[ωB97M(2) with measured sublimation enthalpies] reaction Mo(PhEt)2(g) + 16 HCOOH(g) → Mo(s) + 32 CO(g) + 26 H2(g), PhEt: ethylbenzene (remark: the same calculation in ωB97M-V missed its lab check): reaction enthalpy at 298 K = 24.93 eV
[ωB97M(2) with measured sublimation enthalpies] reaction 1/3 Ru3(CO)12(g) → Ru(s) + 4 CO(g) (remark: the same calculation in ωB97M-V missed its lab check): reaction enthalpy at 298 K = 2.49 eV